DFT results

Calculations on the reaction 1/2 F2(g) → F(surface) on 3.7 F/nm² adsorbed on the initially bare 4H-SiC (11-20) surface (1.07 nm² surface cell) with RPBE//r²SCAN+rVV10 (remark: r2SCAN+rVV10 missed its lab check on metals) yield an average ΔE of reaction over the coverage range from zero to the present coverage of -4.11 eV and an avg. reaction energy, initial coverage 1.9 nm⁻², final coverage as stated of -4.10 eV.
With rev-vdW-DF2//r²SCAN+rVV10, we obtain for the reaction 1/2 N2(g) → N(surface) on Ru(10-10) + 6.5 N/nm² (adsorbed on the bare surface) (0.92 nm² surface cell) (remark: r2SCAN+rVV10 missed its lab check; r2SCAN+rVV10's magnetism here may be an artefact) an average ΔE of reaction over the coverage range from zero to the present coverage of -0.68 eV and an avg. reaction energy, initial coverage 4.4 nm⁻², final coverage as stated of -0.46 eV.
With rev-vdW-DF2//r²SCAN+rVV10, we obtain for the reaction Br(g) → Br(surface) on Cu(111) + 18.2 Br/nm² (adsorbed on the bare surface) (0.66 nm² surface cell) (remark: r2SCAN+rVV10 missed its lab check; a lower structure may exist; a rebuilt layer, which a real surface needn't reach) an average ΔE of reaction over the coverage range from zero to the present coverage of -2.24 eV.
With rev-vdW-DF2//r²SCAN+rVV10, we obtain for the reaction Cl(g) → Cl(surface) on pristine p(2×2)-reconstructed Si0.5Ge0.5(100) slab with tilted dimers after Cl adsorption at 8.2 per nm² (1.23 nm² surface cell) (remark: r2SCAN+rVV10 missed its lab check on metals; a rebuilt layer, which a real surface needn't reach; one random arrangement of the alloy) an average ΔE of reaction over the coverage range from zero to the present coverage of -3.54 eV.
Calculations on the reaction F(g) → F(surface) on Au(100) + 23.8 F/nm² (adsorbed on the bare surface) (1.34 nm² surface cell) with rev-vdW-DF2//r²SCAN+rVV10 (remark: r2SCAN+rVV10 missed its lab check; a rebuilt layer, which a real surface needn't reach) yield an average ΔE of reaction over the coverage range from zero to the present coverage of -2.75 eV.
With RPBE//r²SCAN+rVV10, we obtain for the reaction Br(g) → Br(surface) on initially bare Mo(211), after adsorbing 16.5 Br per nm² (0.97 nm² cell) (remark: r2SCAN+rVV10 missed its lab check; a rebuilt layer, which a real surface needn't reach; r2SCAN+rVV10's magnetism here may be an artefact) an average ΔE of reaction over the coverage range from zero to the present coverage of -2.15 eV.
Calculations on the reaction HF(g) → HF(surface, split or whole) on previously adsorbate-free (110) face of rutile-structure SnO2 loaded with 1.6 HF per square nanometer (1.29 nm² surface cell) with r²SCAN+rVV10 (remark: not checked against measurements; sensitive to the slab's thickness) yield an average ΔE of reaction over the coverage range from zero to the present coverage of -2.32 eV and an avg. reaction energy, initial coverage 0.8 nm⁻², final coverage as stated of -2.35 eV.
Calculations on the reaction N(surface) + 3 HBr(g) → 3 Br(surface) + NH3(g) on Br-substituted β-Si3N4(0001) (rearranged, initially clean, 0.7 N replaced per nm², 3 Br per replaced N) (1.50 nm² surface cell) with HSE06//r²SCAN+rVV10 (remark: not checked against measurements; a rebuilt layer, which a real surface needn't reach; its edge-sharing tetrahedra may be unusually reactive) yield an average ΔE of reaction over the coverage range from zero to the present coverage of -6.01 eV.
With HSE06//r²SCAN+rVV10, we obtain for the reaction HCl(g) → Cl(surface) + 1/2 H2(g) on initially bare AlN(10-10), after adsorbing 8.6 Cl per nm² (0.93 nm² cell) (remark: not checked against measurements; a rebuilt layer, which a real surface needn't reach) an average ΔE of reaction over the coverage range from zero to the present coverage of -0.72 eV.
Calculations on the reaction Cl(g) → Cl(surface) on initially bare GaN(10-10), after adsorbing 8.1 Cl per nm² (0.99 nm² cell) with HSE06//r²SCAN+rVV10 (remark: not checked against measurements; a rebuilt layer, which a real surface needn't reach) yield an average ΔE of reaction over the coverage range from zero to the present coverage of -2.74 eV.
With rev-vdW-DF2//r²SCAN+rVV10, we obtain for the reaction O(surface) + 2 HCl(g) → 2 Cl(surface) + H2O(g) on initially bare tetragonal SrTiO3(001), TiO2-ended, after replacing 5.0 O per nm² by 2 Cl each (1.21 nm² cell) (remark: not checked against measurements; a rebuilt layer, which a real surface needn't reach) an average ΔE of reaction over the coverage range from zero to the present coverage of -1.38 eV and an avg. reaction energy, initial coverage 2.5 nm⁻², final coverage as stated of -1.05 eV.
Calculations on the reaction HBr(g) → HBr(surface, split or whole) on previously adsorbate-free (110) face of rutile-structure GeO2 loaded with 8.4 HBr per square nanometer (1.07 nm² surface cell) with HSE06//r²SCAN+rVV10 (remark: not checked against measurements; a rebuilt layer, which a real surface needn't reach; sensitive to the slab's thickness) yield an average ΔE of reaction over the coverage range from zero to the present coverage of -0.72 eV and an avg. reaction energy, initial coverage 5.6 nm⁻², final coverage as stated of -0.56 eV.
Calculations on the reaction HF(g) → F(surface) + 1/2 H2(g) on initially bare Pd(111), after adsorbing 3.8 F per nm² (0.79 nm² cell) with rev-vdW-DF2//r²SCAN+rVV10 (remark: r2SCAN+rVV10 missed its lab check; its electronic state is in doubt; r2SCAN+rVV10's magnetism here may be an artefact) yield an average ΔE of reaction over the coverage range from zero to the present coverage of 0.57 eV.
With r²SCAN+rVV10, we obtain for the reaction N(g) → N(surface) on initially bare Rh(111), after adsorbing 5.4 N per nm² (0.75 nm² cell) (remark: this method missed its lab check; r2SCAN+rVV10's magnetism here may be an artefact) an average ΔE of reaction over the coverage range from zero to the present coverage of -5.24 eV.
Calculations on the reaction HF(g) → HF(surface, split or whole) on HF-adsorbed fluorinated m-ZrO2(-111) (rearranged, with surface F, 6.0 HF/nm²) (1.33 nm² surface cell) with HSE06//r²SCAN+rVV10 (remark: not checked against measurements; a rebuilt layer, which a real surface needn't reach) yield an avg. reaction energy, initial coverage 4.5 nm⁻², final coverage as stated of -0.87 eV.
With RPBE//r²SCAN+rVV10, we obtain for the reaction 1/2 Cl2(g) → Cl(surface) on initially bare InP(110), after adsorbing 4.1 Cl per nm² (1.47 nm² cell) (remark: r2SCAN+rVV10 missed its lab check on metals; a rebuilt layer, which a real surface needn't reach) an avg. reaction energy, initial coverage 2.7 nm⁻², final coverage as stated of -1.53 eV.
With rev-vdW-DF2//r²SCAN+rVV10, we obtain for the reaction 1/2 Cl2(g) → Cl(surface) on initially bare diamond(100), with symmetric dimers (2×1), after adsorbing 15.8 Cl per nm² (1.01 nm² cell) (remark: r2SCAN+rVV10 missed its lab check on metals; a rebuilt layer, which a real surface needn't reach; r2SCAN+rVV10's magnetism here may be an artefact) an average ΔE of reaction over the coverage range from zero to the present coverage of -0.91 eV and an avg. reaction energy, initial coverage 11.9 nm⁻², final coverage as stated of 0.21 eV.
Calculations on the reaction 1/2 Cl2(g) → Cl(surface) on initially bare CoSi2(111), ending in a Si-Co-Si trilayer, after adsorbing 3.6 Cl per nm² (1.10 nm² cell) with rev-vdW-DF2//r²SCAN+rVV10 (remark: not checked against measurements) yield an average ΔE of reaction over the coverage range from zero to the present coverage of -1.92 eV and an avg. reaction energy, initial coverage 0.9 nm⁻², final coverage as stated of -1.94 eV.
With r²SCAN+rVV10, we obtain for the reaction 1/2 S2(g) → S(surface) on Ag(111) + 4.6 S/nm² (adsorbed on the bare surface) (0.86 nm² surface cell) (remark: this method missed its lab check; a rebuilt layer, which a real surface needn't reach) an average ΔE of reaction over the coverage range from zero to the present coverage of -1.39 eV and an avg. reaction energy, initial coverage 3.5 nm⁻², final coverage as stated of -1.27 eV.
Calculations on the reaction O(surface) + 2 HF(g) → 2 F(surface) + H2O(g) on initially bare hexagonal La2O3(0001), after replacing 7.5 O per nm² by 2 F each (1.20 nm² cell) with r²SCAN+rVV10 (remark: not checked against measurements; a rebuilt layer, which a real surface needn't reach) yield an average ΔE of reaction over the coverage range from zero to the present coverage of -3.46 eV and an avg. reaction energy, initial coverage 5.8 nm⁻², final coverage as stated of -3.68 eV.
Calculations on the reaction F(g) → F(surface) on Nb(110) + 6.5 F/nm² (adsorbed on the bare surface) (0.92 nm² surface cell) with r²SCAN+rVV10 (remark: this method missed its lab check) yield an average ΔE of reaction over the coverage range from zero to the present coverage of -6.03 eV.
With RPBE//r²SCAN+rVV10, we obtain for the reaction Cl(g) → Cl(surface) on initially bare Ta(110), after adsorbing 4.3 Cl per nm² (0.92 nm² cell) (remark: r2SCAN+rVV10 missed its lab check) an average ΔE of reaction over the coverage range from zero to the present coverage of -4.17 eV.
With RPBE//r²SCAN+rVV10, we obtain for the reaction HI(g) → I(surface) + 1/2 H2(g) on I-covered Ge(100) at 3.1 I atoms/nm², starting from the clean p(2×2) buckled-dimer surface (1.28 nm² surface cell) (remark: r2SCAN+rVV10 missed its lab check on metals) an average ΔE of reaction over the coverage range from zero to the present coverage of -1.13 eV.
Calculations on the reaction 1/2 F2(g) → F(surface) on initially unpassivated ZrN(100) with fluorine adsorbed to an areal density of 4.8 atoms/nm² (0.84 nm² surface cell) with r²SCAN+rVV10 (remark: not checked against measurements) yield an average ΔE of reaction over the coverage range from zero to the present coverage of -5.16 eV and an avg. reaction energy, initial coverage 2.4 nm⁻², final coverage as stated of -5.08 eV.